DFT results

[r²SCAN with a full core hole] amorphous Ga2O3, O atom (of a hydroxyl; neighbours Ga at 1.95 Å (which has 5 O), Ga at 1.96 Å (5 O); H at 0.975 Å; 0.98 Å from the defect) at interstitial H (charge +1; as a hydroxyl; nearest metals Ga at 2.3 Å, Ga at 2.4 Å, Ga at 2.5 Å, Ga at 2.7 Å and Ga at 3.1 Å), 1 eV broadening, energy scale calibrated to ZnO's measured peak (remark: such values missed their lab check; a learned potential made the glass): E_onset (O K-edge, σ = 0.25 Mb) = 534.20 eV, O K-edge XAS centroid (528–548 eV) = 539.72 eV, E_peak (O K-edge XAS, peak 1 of 2) = 536.0 eV, photon energy of O K-edge absorption peak 2 of 2 = 539.1 eV
[r²SCAN with a full core hole] InGaZnO4 (amorphous, quench rate = 270 K/ps), mean spectrum of 8 random O atoms, defect-free, melt-quenched sample 2, broadened by 1 eV, energy scale aligned to the experimental peak of ZnO (remark: such values missed their lab check; a learned potential made the glass): E_onset (O K-edge, σ = 0.25 Mb) = 531.77 eV, O K-edge XAS centroid (528–548 eV) = 538.55 eV, E_peak (O K-edge XAS, peak 1 of 2) = 534.4 eV, photon energy of O K-edge absorption peak 2 of 2 = 537.8 eV
[LAK with a full core hole on r²SCAN geometries] amorphous In-Ga-Zn-O (In:Ga:Zn = 5:1:3), O atom (neighbours Zn at 1.94 Å (which has 4 O), In at 2.19 Å (6 O), In at 2.22 Å (6 O), In at 2.22 Å (6 O)), defect-free, melt-quenched sample 3, broadened by 1 eV, energy scale aligned to the experimental peak of ZnO (remark: such values missed their lab check; a learned potential made the glass): E_onset (O K-edge, σ = 0.25 Mb) = 531.54 eV, O K-edge XAS centroid (528–548 eV) = 538.47 eV, E_peak (O K-edge XAS, peak 1 of 3) = 533.3 eV, photon energy of O K-edge absorption peak 2 of 3 = 535.7 eV, E_peak (O K-edge absorption, peak 3 of 3) = 539.0 eV
[LAK with a full core hole on r²SCAN geometries] amorphous In-Ga mixed oxide with a molar In-to-Ga ratio of 1:1, O atom (of a hydroxyl; neighbours Ga at 1.94 Å (which has 5 O), In at 2.18 Å (6 O), In at 2.54 Å (6 O); H at 1.022 Å; 1.02 Å from the defect) at interstitial H (charge +1; as a hydroxyl; nearest metals Ga at 2.4 Å, Ga at 2.5 Å, In at 2.5 Å, In at 2.6 Å and Ga at 3.1 Å), spectral broadening 1 eV, measured ZnO peak used as the energy calibration standard (remark: such values missed their lab check; a learned potential made the glass): E_onset (O K-edge, σ = 0.25 Mb) = 533.61 eV, O K-edge XAS centroid (528–548 eV) = 539.82 eV, E_peak (O K-edge XAS, peak 1 of 2) = 535.6 eV, photon energy of O K-edge absorption peak 2 of 2 = 540.7 eV
[LAK with a full core hole on r²SCAN geometries] amorphous-phase In2O3, mean spectrum of 8 random O atoms, defect-free, melt-quenched sample 3, broadened by 1 eV, energy scale aligned to the experimental peak of ZnO (remark: such values missed their lab check; a learned potential made the glass): E_onset (O K-edge, σ = 0.25 Mb) = 531.37 eV, O K-edge XAS centroid (528–548 eV) = 538.29 eV, E_peak (O K-edge XAS, peak 1 of 2) = 533.3 eV, photon energy of O K-edge absorption peak 2 of 2 = 537.9 eV
[r²SCAN with a full core hole] amorphous In-Ga-Zn-O (In:Ga:Zn = 5:1:6), O atom (neighbours Ga at 1.97 Å (which has 5 O), Zn at 2.06 Å (5 O), In at 2.11 Å (5 O), In at 2.24 Å (6 O); 2.59 Å from the defect) at an O vacancy (charge 0; the missing O was bonded to 3 In and 1 Zn; nearest metals In at 1.5 Å, Zn at 1.8 Å, In at 2.3 Å, In at 2.9 Å and Zn at 3.3 Å), spectral broadening 1 eV, measured ZnO peak used as the energy calibration standard (remark: such values missed their lab check; a learned potential made the glass): E_onset (O K-edge, σ = 0.25 Mb) = 531.72 eV, O K-edge XAS centroid (528–548 eV) = 538.53 eV, E_peak (O K-edge XAS, peak 1 of 2) = 534.6 eV, photon energy of O K-edge absorption peak 2 of 2 = 544.0 eV
[LAK with a full core hole on r²SCAN geometries] amorphous In-Ga-Zn-O (In:Ga:Zn = 1:3:2), O atom (neighbours Ga at 1.84 Å (which has 5 O), Ga at 1.85 Å (4 O), In at 2.21 Å (5 O)), defect-free melt-quenched model 2, after rearrangement to a lower-energy configuration, 1 eV broadening, energies calibrated against the measured peak of ZnO (remark: such values missed their lab check; a learned potential made the glass): E_onset (O K-edge, σ = 0.25 Mb) = 531.94 eV, O K-edge XAS centroid (528–548 eV) = 538.83 eV, E_peak (O K-edge XAS, peak 1 of 4) = 535.2 eV, photon energy of O K-edge absorption peak 2 of 4 = 537.1 eV, E_peak (O K-edge absorption, peak 3 of 4) = 540.8 eV, energy of the 4th of 4 peaks in the oxygen K-edge X-ray absorption spectrum = 546.4 eV
[LAK with a full core hole on r²SCAN geometries] amorphous In-Zn mixed oxide with a molar In-to-Zn ratio of 1:3, mean spectrum of 32 random O atoms, without defects, with a broadening of 1 eV, energy calibration based on the measured peak position of ZnO (remark: such values missed their lab check; a learned potential made the glass): E_onset (O K-edge, σ = 0.25 Mb) = 531.78 eV, O K-edge XAS centroid (528–548 eV) = 538.45 eV, energy of the sole O K-edge XANES peak = 534.3 eV
[r²SCAN with half a core hole] amorphous In-Ga-Zn-O (In:Ga:Zn = 2:1:2), O atom (neighbours Zn at 1.92 Å (which has 4 O), Zn at 1.94 Å (4 O), In at 2.01 Å (4 O); 3.12 Å from the defect) at an O vacancy (charge +2; the missing O was bonded to 3 In; nearest metals In at 2.5 Å, In at 2.5 Å, In at 2.5 Å, In at 3.3 Å and Zn at 3.4 Å), spectral broadening 1 eV, measured ZnO peak used as the energy calibration standard (remark: such values missed their lab check; a learned potential made the glass; includes a lasting rearrangement of the glass): E_onset (O K-edge, σ = 0.25 Mb) = 530.07 eV, O K-edge XAS centroid (528–548 eV) = 538.36 eV, energy of the sole O K-edge XANES peak = 537.0 eV
[r²SCAN with a full core hole] amorphous In-Ga-Zn-O (In:Ga:Zn = 3:1:1), O atom (neighbours Ga at 1.85 Å (which has 4 O), In at 2.09 Å (6 O), In at 2.10 Å (6 O)), defect-free, melt-quenched sample 1, broadened by 1 eV, energy scale aligned to the experimental peak of ZnO (remark: such values missed their lab check; a learned potential made the glass): E_onset (O K-edge, σ = 0.25 Mb) = 531.92 eV, O K-edge XAS centroid (528–548 eV) = 538.54 eV, E_peak (O K-edge XAS, peak 1 of 3) = 533.9 eV, photon energy of O K-edge absorption peak 2 of 3 = 538.9 eV, E_peak (O K-edge absorption, peak 3 of 3) = 546.1 eV
[r²SCAN with half a core hole] amorphous In-Ga-Zn-O (In:Ga:Zn = 1:1:4), O atom (neighbours Ga at 1.86 Å (which has 4 O), Zn at 2.07 Å (4 O), Zn at 2.09 Å (4 O), In at 2.19 Å (5 O); 2.15 Å from the defect) at an O vacancy (charge 0; the missing O was bonded to 1 In, 1 Ga and 1 Zn; nearest metals In at 1.9 Å, Zn at 2.0 Å, Ga at 2.0 Å, Zn at 3.2 Å and Zn at 3.3 Å), spectral broadening 1 eV, measured ZnO peak used as the energy calibration standard (remark: such values missed their lab check; a learned potential made the glass; it may ionize in a larger cell): E_onset (O K-edge, σ = 0.25 Mb) = 531.50 eV, O K-edge XAS centroid (528–548 eV) = 538.84 eV, E_peak (O K-edge XAS, peak 1 of 3) = 534.3 eV, photon energy of O K-edge absorption peak 2 of 3 = 539.1 eV, E_peak (O K-edge absorption, peak 3 of 3) = 542.0 eV
[LAK with a full core hole on r²SCAN geometries] amorphous In-Ga-Zn-O (In:Ga:Zn = 1:2:1), O atom (neighbours Ga at 1.87 Å (which has 5 O), Zn at 1.92 Å (4 O), In at 2.04 Å (5 O); 2.71 Å from the defect) at an O vacancy (charge 0; the missing O was bonded to 1 In and 2 Ga; nearest metals In at 1.6 Å, Ga at 1.7 Å, Ga at 2.1 Å, Ga at 3.5 Å and Ga at 3.7 Å), spectral broadening 1 eV, measured ZnO peak used as the energy calibration standard (remark: such values missed their lab check; a learned potential made the glass): E_onset (O K-edge, σ = 0.25 Mb) = 531.52 eV, O K-edge XAS centroid (528–548 eV) = 538.84 eV, E_peak (O K-edge XAS, peak 1 of 2) = 533.5 eV, photon energy of O K-edge absorption peak 2 of 2 = 538.4 eV